Computed values

Calculations on Y6C2O2N (C2/m) with r2SCAN meta-GGA yield a mean Bader charge (Y) of 1.72 e, a mean Bader charge (C) of -2.32 e, a mean Bader charge (O) of -1.55 e and a mean Bader charge (N) of -2.01 e.

With r2SCAN+rVV10, we obtain for C4H9N4Sb (P-1) a mean Bader charge (Sb) of 1.66 e, a mean Bader charge (C) of 0.09 e, a mean Bader charge (N) of -0.53 e and a mean Bader charge (H) of 0.01 e.